DFT results

We ran hybrid DFT (HSE06) on BiHf₄AsP₂ (space group P6̄m2) and found that its calculated bandgap is 0.00 eV. When the (100) surface of ScPtIn2 (space group I4/mmm) (9.0 Å film) is calculated with DFT (PBEsol), the work function Φ is 4.09 eV. When a sheet of Sn3Pt2S10 (space group C2/m) (1 layer) is calculated with DFT (LDA), the IP is 6.54 eV. When ordered MgGe₀.₅Si₀.₅O₃ (space group P2₁/c) is calculated with DFT (r2SCAN), the a-axis lattice constant is 4.857 Å, the cell length b is 5.034 Å and the cell length c is 8.564 Å. We ran hybrid DFT (HSE06) on Bi substituting for Ir in Ca4IrO6 (space group R-3c) (1 in 4) and found that its calculated widest gap in the density of states around E_F is 1.715 eV, its calculated gap between the highest occupied and lowest unoccupied levels is 0.900 eV, its total magnetization of the cell is 2 μ_B and its largest on-site spin moment is 1.031 μ_B. We ran DFT (PBEsol) on a (010) slab of InCuBa₃ (space group C2/m) (8.6 Å thin film) and found that its electronic density of states near the Fermi level (within about 0.2 eV) is 1.150 states/eV per atom. When a (010) slab of Pt₂MgSi₂ (space group C2/m) (10.3 Å thin film) is calculated with r2SCAN+SOC, the electronic density of states near the Fermi level (within about 0.2 eV) is 0.382 states/eV per atom. We ran WC on a neutral As vacancy (site 2 of 4) in Ga2AlAs2Sb (space group Pm) (24-atom cell, from the pure elements) (remark: doubtful: it includes the strain energy of another functional's geometry) and found that its E_form is 3.39 eV. We ran hybrid DFT (HSE06) on a (112̄0) slab of GaZnAsS (space group R3m) (17.6 Å thin film) and found that its calculated bandgap is 2.16 eV. We ran MACE-MPA-0 (machine-learned potential) on P at the S position (site 3 of 3) in Sc₆GeS₅ (space group C2/m) (1/20 substitution) and found that its energy of substitution is 0.50 eV. We ran MACE-MPA-0 (machine-learned potential) on O at the S position in 2H-tantalum disulphide (1/16 substitution) (remark: doubtful: it includes the strain energy of another functional's geometry) and found that its energy of substitution is -1.79 eV. When a (100) slab of AlInPd₂Ba (space group P4/nmm) (9.1 Å thin film) is calculated with DFT (LDA) (remark: doubtful: it includes the strain energy of another functional's geometry), the surface energy per unit area is 0.93 J m-2. When O at the N position (next to 3 Nb and 3 Ti) in Nb₂Ti₂CN₃ (space group C2/m) (x_O = 16.7%) is calculated with v2-sregTM, the electronic density of states near the Fermi level (within about 0.4 eV) is 0.364 states/eV per atom. We ran HSE12s on Bi₂Ni₂ZrMg (space group I4̄2d) and found that its calculated smallest valence-to-conduction band gap at the same k-point is 0.151 eV. When Sc substituting for Sn in LiNbO3-type ZnSnO3 (space group R3c) (1 in 8) is calculated with hybrid DFT (HSE06) (remark: doubtful: it includes the strain energy of another functional's geometry), the energy of substitution is -2.24 eV. When a neutral La vacancy in RbLaS2 (space group R-3m) (28-atom cell) is calculated with TPSS, the total magnetization of the cell is 3 μ_B and the largest on-site spin moment is 0.253 μ_B. We ran HSEsol+SOC on the (110) surface of CoNi2Sn4 (space group C2/m) (7.6 Å film) and found that its electronic density of states near the Fermi level (within about 0.2 eV) is 0.490 states/eV per atom. We ran DFT (r2SCAN) on Zr at the Hf position in Nb₅HfC₃N₃ (space group P3m1) (1/4 substitution) and found that its energy of substitution is 0.16 eV. We ran EAM (force field) on Ni₂PdPt (space group R3m) and found that its Hill shear modulus is 51.95 GPa, its Young's modulus E in the Hill approximation is 141.8 GPa, its elastic tensor component C11 is 260.1 GPa, its elastic tensor component C12 is 155.6 GPa, its elastic tensor component C13 is 120.1 GPa and its elastic tensor component C33 is 262.3 GPa. We ran DFT (PBEsol) on GaZnAu₄Sc₂ (space group R3̄m) and found that its lowest zone-center optical phonon frequency (negative if imaginary) is 37.59 1/cm. We ran DFT (PBEsol) on a (001) slab of Cu₈Co (space group I4/mmm) (7.1 Å thin film) (remark: doubtful) and found that its work function Φ is 4.76 eV. We ran RPA@PBEsol on Mn₅Ti₃ (space group Im3̄m) (remark: doubtful: it includes the strain energy of another functional's geometry) and found that its E_form is -0.17 eV/atom. When MnLiTlRbH₆ (space group P3m1) is calculated with rSCAN (remark: doubtful: it includes the strain energy of another functional's geometry), the energy of mixing ΔE_mix (reference states: Tl₂LiMnH₆ and Rb₂LiMnH₆, both in space group P3̄m1) is -2.729 meV per atom. We ran PET-MAD-S 1.6+D3(BJ) (machine-learned potential) on a 2D sheet of Bi₂MgF₁₂ (space group P1̄) (number of layers: 1) and found that its E_form is -2.35 eV/atom. We ran mBEEF on a (010) slab of K₂HSBr (space group P2₁/m) (9.6 Å thin film) and found that its conduction band minimum below the vacuum level is 1.56 eV. When ordered Mg₀.₅Cd₀.₂₅Zn₀.₂₅S₀.₇₅Te₀.₂₅ (space group Pm) is calculated with DFT (PBEsol), the average volume per atom is 24.4 Å3/atom. When a (110) slab of AlRu₃Ta₄ (space group P4/mmm) (8.5 Å thin film) is calculated with PET-OMAD-S (machine-learned potential), the surface energy per unit area is 2.34 J m-2. We ran DFT (PBEsol) on a neutral Au vacancy in ScIrAu2 (space group P4/mmm) (32-atom cell, from the pure elements) and found that its E_form is 1.73 eV. When the (001) surface of MgSc6Ir5 (space group Immm) (20.6 Å film) is calculated with DFT (r2SCAN), the work function Φ is 3.74 eV. We ran DFT (r2SCAN) on PtMn₃Nb₂ (space group R3̄m) and found that its electronic density of states near the Fermi level (within about 0.4 eV) is 0.952 states/eV per atom. We ran DFT (PBEsol) on a (110) slab of B2 neptunium monotelluride (10.4 Å thin film) and found that its total magnetic moment per atom is 2.44 Bohr magnetons per atom. When a 2D sheet of Sn₄TiS₈Se₂ (space group C2/m) (number of layers: 1) is calculated with HSE06+D3(BJ), the calculated bandgap is 1.10 eV.